formula & symmetry & system & theory & remark & substitution energy E_sub [eV] \\
\hline
La8Rh5Co intermetallic & I-4 & Ru_Rh (site 1 of 2), on 1 of 10 sublattice sites & WC & doubtful: it includes the strain energy of another functional's geometry & 1.24 \\
SnS & P21/m & Se substituting for S, 1 in 16 & rVV10 & - & 0.34 \\
NiO (nickel oxide) & R-3m & Ca_Ni, on 1 of 14 sublattice sites & DFT-r2SCAN & - & -3.62 \\
Li2CoSnS4 & Pc & Ni substituting for Li (site 2 of 2), 1 in 8 & DFT (LDA) & doubtful: it includes the strain energy of another functional's geometry & 2.09 \\
Au5Al2 intermetallic & P-1 & Sn_Al, on 1 of 8 sublattice sites & DFT-HSE06 & - & 0.68 \\
AlAsIn3Sb3 & Pmm2 & Cd_Al, on 1 of 4 sublattice sites & MS0 & doubtful: it includes the strain energy of another functional's geometry & 0.62 \\
β-TaNO & P21/c & Zn substituting for Ta, 1 in 8 & DFT-HSE06 & - & 8.12 \\
potassium sodium ruthenium oxide (KNaRu2O6) & C2/c & Sr_K, on 1 of 4 sublattice sites & r2SCAN+D3(BJ) & not the ground state & -2.35 \\
barium gold tin sulfide (BaAu2SnS4) & C222_1 & In_Sn, on 1 of 4 sublattice sites & DFT-PBEsol & - & 0.24 \\
Fe2PtNi intermetallic & I4/mmm & Zn_Fe, on 1 of 16 sublattice sites & DFT-PBEsol & - & -0.24 \\
Y2Zn2In intermetallic & P4/mbm & Lu_Y, on 1 of 12 sublattice sites & r2SCAN+D3(BJ) & - & 0.15 \\
kesterite-type copper zinc germanium sulfide & - & Mn_Cu (site 1 of 2), on 1 of 8 sublattice sites & DFT-r2SCAN & - & 0.03 \\
Pd5Ni2 & I4/mmm & Al substituting for Ni, 1 in 10 & DFT-r2SCAN & doubtful: it includes the strain energy of another functional's geometry & -2.05 \\
Sb2TeZn & R3m & I_Te, on 1 of 7 sublattice sites & HSE06+D3(BJ) & doubtful: it includes the strain energy of another functional's geometry & 0.12 \\
MgGeP2 & I-42d & As substituting for Ge, 1 in 8 & MACE-MPA-0+D3(BJ) (machine-learned potential) & - & 0.80 \\
barium lanthanum niobium oxide (Ba2LaNbO6) & C2/m & Sc_Ba, on 1 of 6 sublattice sites & r2SCAN+D3(BJ)-ATM & - & 1.51 \\
ordered ZnS0.75Se0.25 & P6_3mc & Sb_Se, on 1 of 6 sublattice sites & r2SCAN+D3(BJ)+SOC & doubtful: it includes the strain energy of another functional's geometry & 2.85 \\
NaLaTl2I6 & R3 & Zn substituting for Na, 1 in 4 & r2SCAN+rVV10 & - & 3.07 \\
ordered Cd0.75Hg0.25Te & Amm2 & As_Te (next to 4 Cd), on 1 of 16 sublattice sites & DFT-r2SCAN & doubtful & 1.50 \\
ClLaO2Pb & P2_1/m & Ba_La, on 1 of 6 sublattice sites & vdW-DF2 & doubtful: it includes the strain energy of another functional's geometry & 3.39 \\
La4PdAg3 & P4/mmm & Cd substituting for Pd, 1 in 4 & DFT-HSE06 & - & 1.00 \\
AgSn2 intermetallic & I4/mmm & Ga_Sn, on 1 of 18 sublattice sites & BEEF-vdW & doubtful: it includes the strain energy of another functional's geometry & 0.10 \\
2H-MoS2 & P63/mmc & Na substituting for Mo, 1 in 18 & r2SCAN+D3(BJ) & - & 5.60 \\
Mo3Se3Te5V & P3m1 & Ga_Mo (site 2 of 3), on 1 of 9 sublattice sites & PET-OMat-S (machine-learned potential) & doubtful: it includes the strain energy of another functional's geometry & 2.54 \\
rock-salt yttrium nitride & Fm-3m & Sr_Y, on 1 of 27 sublattice sites & DFT-HSE06 & doubtful: the run may have ended in a false, metastable or unconverged electronic or spin state & 4.45 \\
scandium oxide (Sc3O) & R-3c & Lu_Sc, on 1 of 24 sublattice sites & r2SCAN+D3(BJ)+SOC & - & 0.20 \\
pyrite-type GeN2 & Pa-3 & B substituting for N, 1 in 16 & r2SCAN+D3(BJ) & - & 2.04 \\
L12 Pd3V & - & Sr_V, on 1 of 8 sublattice sites & DFT-r2SCAN & doubtful & -0.21 \\
V6IrNi intermetallic & Pm-3 & Co_Ni, on 1 of 4 sublattice sites & optPBE-vdW & doubtful: it includes the strain energy of another functional's geometry & -0.16 \\
r-Al2Ti & - & Zr_Ti, on 1 of 8 sublattice sites & DFT-PBEsol & - & -0.12 \\
beta-lead dioxide & P4_2/mnm & W_Pb, on 1 of 8 sublattice sites & AM05 & doubtful: it includes the strain energy of another functional's geometry & -5.01 \\
Sr2FeGa3 intermetallic & P6_3/mmc & Al_Fe, on 1 of 6 sublattice sites & SevenNet-0 (machine-learned potential) & not the ground state & -1.23 \\